DFT results

Ba2CdAs2 in Cmc21 | HSE06 hybrid DFT | calculated least direct gap 1.02 eV